isolated neutral C–Os diatomic system, lowest electronic state found by scalar-relativistic r²SCAN -> energy gap between the two lowest electronic configurations found at 1.5 Å 0.49 eV